Formula & Space group & Method & ΔEf [eV/atom] \\
\hline
Na4Li2O & P-3m1 & DFT-r2SCAN & -0.7 \\
AgGeSbO5 & Pna21 & DFT-r2SCAN & -1.4 \\